Crystal & Symmetry & Case & Functional & Remark & Result \\
\hline
amorphous HfO$_2$ with 6.7 OH/nm² & - & bis(ethylcyclopentadienyl)ruthenium adsorbed on a full inhibitor layer of trimethoxy(propyl)silane (bound by Si(nPr)(OMe)3 + H* → SiC5H13O2* + CH4O; 2.5 per nm²), surface cell area 1.19 nm² & transition-state theory on rev-vdW-DF2//r2SCAN+rVV10 & not checked against measurements; one patch of a glass that a learned potential made; with estimated vibrations & log10 k$_{des}$ (k$_{des}$ in s⁻¹) for desorption of the intact molecule at 150 °C 12.0 \\
amorphous In-Ga-Zn-O (In:Ga:Zn = 1:3:6) & - & O atom (bonded to 4 Zn; to 3 Zn without the defect; 3.35 Å from the defect) at interstitial H (charge -1; as a hydroxyl; nearest metals Zn at 2.5 Å, Ga at 2.5 Å, In at 2.6 Å, Zn at 2.6 Å and Zn at 2.9 Å) & r2SCAN meta-GGA & not checked against measurements; a learned potential made the glass; metals trap two of the electrons, and in HSE06 such forms are almost never as stable as charge +1; includes a lasting rearrangement of the glass; without the cell's charged background, about 0.2 eV higher per unit of positive charge; with the core hole its sign may differ & initial-state contribution to the O 1s binding energy shift from the average over O atoms in the defect-free film -0.37 eV; defect-induced initial-state shift in the O 1s binding energy of the same atom -0.05 eV \\
the reaction CH2NH2* → CH2NH* + H* on Ru(0001) & - & - & rev-vdW-DF2 & not checked against measurements & ΔE$_{rxn}$ (species adsorbed separately) -0.23 eV \\
an O vacancy near the interface of amorphous SiO2 on amorphous InGaZnO4 & - & 2.2 Å into the amorphous InGaZnO4 from interface 2, total charge 0, reaction: the O vacancy + H2 → 2 H on its cations & r2SCAN meta-GGA & one path at one site in one model; an end point may not be fully relaxed; the products have a lower arrangement; not checked against measurements & E$_{FS}$ relative to neutral site + H$_2$(g) 0.29 eV \\
gas-phase reaction TiCl3(OMe) → TiCl3 + OMe & - & - & r2SCAN-D4//PBE0-D3(BJ) & not checked against measurements & bond strength as the dissociation enthalpy at T = 298 K 400.6 kJ/mol \\
cubic GaAs & - & F dopant on an As site (F$_\text{As}$), charge +1, spin 1/2, about Cs symmetry, nucleus: As with 4 Ga at 2.45 to 2.48 Å, 2.48 Å from the atom with the most spin & DD-PBE0 on HSE06 geometries & this charge is never the stable one & C$_Q$(⁷⁵As) 20.4 MHz; Voronoi atomic spin population ρ 0.038 electrons \\
wurtzite Zn0.67Mg0.33O with La on 12.5% of the cation sites and compensating vacancies on 6.25% of the cation sites & - & stress-free, one quasi-random Zn23Mg16La6O48 cell & DFT-LDA & the same calculation in r2SCAN+rVV10 missed its lab check & ion-clamped dielectric constant perpendicular to c 4.03; high-frequency dielectric constant parallel to the c axis 4.08 \\
InN & P6$_3$mc, no. 186 & slip by 1/3[-12-10] on (10-10), slip plane between atomic planes 2.05 Å apart, n = 2×10²⁰ cm⁻³ & LDA on r2SCAN geometries & not checked against measurements & γ$_{us}$ (normal relaxation only) 1479 mJ/m² \\
F_O in a-InGaZnO$_4$ (cooling rate 270 K/ps) & - & fourfold-coordinated O site, originally 1.90 Å from Ga, 1.98 and 2.05 Å from two Zn, 2.19 Å from In & HSE06 (relaxed in HSE06) & a learned potential made the glass; not checked against measurements; one site in one model; includes a lasting rearrangement of the glass & (−/+) thermodynamic transition level below the conduction band edge -0.66 eV \\
aqueous cleavage of the In-O bond of In(OH)2(H2O)-OZn(OH)(H2O)2 (a cluster model of an oxide of In, Ga, Zn or Sn, such as IGZO or ITO) by H2O2 (keeping its O-O bond) & - & 3 added explicit waters, c(etchant) = 1 mol/L, via initial addition of the new group to the metal & r2SCAN-D4/SMD//B3LYP-D4 & this method missed its lab check; includes the metal's uptake of water; the metal may hold too few waters; forms with a further bridge, which can be much lower, were left out & Gibbs free energy of the third intermediate (bond intact, new non-water ligand on the metal) relative to the separated reactants at 25 °C 2.7 kJ/mol; ΔG(TS4) vs. separated reactants (In–O cleavage, 25 °C) 22.9 kJ/mol; ΔG(separated reactants → product complex) at 25 °C 3.7 kJ/mol \\
monoclinic β-Ga$_2$O$_3$ (C2/m) with 2.5% of the Ga atoms replaced by Ta (9.5×10²⁰ cm⁻³) & - & neutral dopant in a periodic supercell, site coordinated by 6 O, undoped r2SCAN lattice parameters, without SOC & TASK on r2SCAN geometries & the same calculation in HSE06 missed its lab check & optical (conductivity) effective mass of electrons in the a direction (undoped host, RBA, same carrier density) 0.456 m_0; m*$_{opt}$ along b (rigid-band model of the undoped host at the same electron density) 0.433 m_0; rigid-band electron optical mass normal to the (001) plane of the dopant-free host at the same carrier concentration 0.427 m_0 \\
Ir lattice-matched in-plane to an Hf(0001) substrate & - & - & RPBE & the same calculation in r2SCAN+rVV10 missed its lab check on wetting; the slab's magnetism may be an artefact & energy change per atom on transferring metal from its unstrained bulk to monolayer 1 (negative when it wets) -0.55 eV; layer 2 addition energy per atom, relative to the equilibrium bulk metal 1.74 eV; layer 3 addition energy per atom, relative to the equilibrium bulk metal 0.61 eV; areal energy cost of depositing the first monolayer from the bulk metal (negative if favorable) -0.98 J m-2; binding energy per atom of the first monolayer relative to free atoms (positive = bound) 7.08 eV; energy per film atom to move the first monolayer from on top of the substrate to just below its top layer -0.32 eV \\
amorphous Si4O5N2 & - & one NO molecule, at one cell's lowest site, centred 2.94 Å from the nearest atom of the undisturbed glass, closest contact N to O 2.77 Å & rev-vdW-DF2 on r2SCAN+rVV10 geometries & not checked against measurements; a learned potential made the glass; the search can miss sites where the gas takes an electron or reacts & incorporation energy relative to the isolated gas species (negative if bound) -0.31 eV \\
bare Ru(0001) versus amorphous HfO2 with 6.7 OH per nm² & - & initial uptake of tetrakis(dimethylamido)hafnium after the inhibitor chlorotrimethylsilane (100 Pa; a full layer wherever it stays), precursor at 10 Pa & transition-state theory on optB88-vdW//r2SCAN+rVV10 (no better than guessing on published processes) & r2SCAN+rVV10 missed its lab check on sticking probabilities; first steps on ideal surfaces, not a film's selectivity; one patch of a glass that a learned potential made; the limits are for a further step that takes 1 s or no time; this approach missed its lab check on selectivity; uptake on HfO2 is rough; uptake on Ru(0001) may be too high & lower estimate of log10 of the relative uptake rate, Ru(0001) vs. HfO$_2$, at T = 150 °C 2.0; lower estimate of log10 of the relative uptake rate, Ru(0001) vs. HfO$_2$, at T = 250 °C 3.8; upper estimate of log10 of the uptake rate on Ru(0001) relative to HfO$_2$ at 150 °C 14.3; upper estimate of log10 of the uptake rate on Ru(0001) relative to HfO$_2$ at 250 °C 13.4 \\
gas-phase dissociation BMeI2⁺ (rearranged) → BMeI⁺ + I & - & - & ωB97M-V//ωB97X-D3(BJ) & not checked against measurements & dissociation energy at 0 K 0.81 eV \\
V_O near the a-Al$_2$O$_3$/a-InGaZnO$_4$ interface & - & 1.2 Å deep in a-Al$_2$O$_3$, measured from interface 1 & r2SCAN meta-GGA & one site in one model; shallow levels aren't counted; includes a wider rearrangement of the stack; a lower structure may be missing & thermodynamically stable charge state for all Fermi levels in the gap of amorphous InGaZnO$_4$ 2 e \\
gas-phase dissociative ionization e⁻ + SnMe3(CH2tBu) → SnMe3⁺ + CH2tBu + 2 e⁻ & - & - & ωB97M-V//ωB97X-D3(BJ) & not checked against measurements & reaction threshold energy from thermochemistry at 0 K 9.21 eV \\
tetragonal (P42/nmc) Hf0.5Zr0.5O2 with Mg on 3.12% of the cation sites and compensating vacancies on 1.56% of the O sites & - & clamped to the polar phase's (111) plane at -2% biaxial strain, in its own lowest orientation, one quasi-random Zr16Hf15MgO63 cell & r2SCAN+rVV10 & the tetragonal cell is distorted, and is tetragonal only on average & average Bader charge per Mg atom 1.77 e; average Bader charge per Hf atom 2.73 e; average Bader charge per Zr atom 2.69 e; average Bader charge per O atom -1.36 e \\
gaseous W(PF3)3 & - & name: tris(trifluorophosphine)tungsten & ωB97M-V//ωB97X-D3(BJ) & - & proportion of W 6s character in the extra electron's orbital in the optimised anion structure 48 %; proportion of W 5d character in the extra electron's orbital in the optimised anion structure 14 %; proportion of P 3s character in the extra electron's orbital in the optimised anion structure 9 %; proportion of P 3p character in the extra electron's orbital in the optimised anion structure 9 %; added-electron orbital character not attributable to occupied free-atom shells (geometry-optimized anion) 17 %; root-mean-square radius of the excess electron's orbital at the optimized anion geometry 2.0 angstrom \\
Al(CH$_3$)$_3$F(ads) → Al(CH$_3$)$_3$(ads) + F(ads) on the Mo(111) surface & - & - & harmonic transition-state theory on optB88-vdW//rev-vdW-DF2 & the same calculation in rev-vdW-DF2 missed its lab check on barriers; the saddle is mainly another motion than the bond's breaking & base-10 logarithm of the forward reaction rate constant in s⁻¹ at 200 °C 9.6; base-10 logarithm of the forward reaction rate constant in s⁻¹ at 300 °C 10.0; base-10 logarithm of the forward reaction rate constant in s⁻¹ at 400 °C 10.4; log10 of the reverse rate constant in s⁻¹ at 300 °C, per site at unit coverages 2.2 \\
amorphous SiO$_2$ with 4.1 OH/nm² & - & reaction O-[C3H9Si]* + RuCp2 → O-Ru(C5H5)* + [C3H9Si]C5H5 (RuCp2 = bis(cyclopentadienyl)ruthenium) at a full inhibitor layer of (dimethylamino)trimethylsilane (bound by SiMe3(NMe2) + H* → SiC3H9* + C2H7N; 2.8 per nm²), at a gas pressure of 10 Pa, in a 1.45 nm² simulation cell & transition-state theory on rev-vdW-DF2//r2SCAN+rVV10 & not checked against measurements; a higher saddle may lie on the way; one patch of a glass that a learned potential made; the slab has a lower form; with estimated vibrations & log10 of the forward rate constant from the adsorbed state (s⁻¹) at 250 °C -27.2 \\
amorphous In-Ga-Zn-O (In:Ga:Zn = 2:1:2) & - & Zn atom (bonded to 4 O; 3.76 Å from the defect) at an O vacancy (charge 0; the missing O was bonded to 2 Ga and 1 Zn; nearest metals Ga at 1.4 Å, Ga at 1.7 Å, Zn at 2.0 Å, Zn at 3.0 Å and In at 3.2 Å) & LAK on r2SCAN geometries & such values missed their lab check; a learned potential made the glass & ⁶⁷Zn NQCC (C_Q) -21.8 MHz \\
Si_In in free-standing monolayer InSe & - & - & HSE06 hybrid DFT & depends on the cell's size; the carrier is lower when delocalised; such values missed their lab check & (−/0) thermodynamic transition level above the valence band edge 2.60 eV; (−/0) thermodynamic transition level below the conduction band edge -0.33 eV; charge-state transition energy E(0/-1) on the absolute vacuum scale -3.83 eV \\
Ta substituting for Sc at the Σ5 (210)[001] symmetric tilt grain boundary in L12 Al3Sc & - & one solute atom per 1.12 nm² & RPBE & not checked against measurements & impurity segregation energy at the most favourable site with respect to a substitutional lattice site in bulk Al$_3$Sc (negative = exothermic) -0.14 eV \\